crystal; symmetry; functional; V/N [Å³/atom]
Ag₂Br₄Co; #121; r2SCAN+U+rVV10; 26.9
MgNi₃Ti₂; #123; DFT-r2SCAN; 13.8